zinc-blende carborundum by r²SCAN → bulk modulus K 227 GPa; vs experiment: bulk modulus 210 GPa (β (cubic))